Calculated properties

PET-OMat-S (machine-learned potential) gives AgNi$_4$S$_8$ (F$\bar{4}$3m, cubic) (remark: without LO-TO splitting) an ω$_{max}$(Γ) of 402 cm^-1.
r2SCAN gives Cu$_8$Ti (I4/mmm, tetragonal) a lattice parameter a of 7.758 Å, a cell length c of 3.601 Å, a density ρ of 8.524 g cm⁻³, a mean nearest-neighbour (NN) spacing of 2.540 Å and a closest atom–atom distance of 2.521 Å.
PBEsol predicts that the (010) TiMn$_2$Se$_4$ surface (Cm, monoclinic) (d$_{slab}$ = 3.5 Å) has an EA of 5.09 eV.
HSE06 predicts that MnAuCs$_2$Br$_6$ (I4/mmm, tetragonal) has a calculated E$_g$ of 1.07 eV.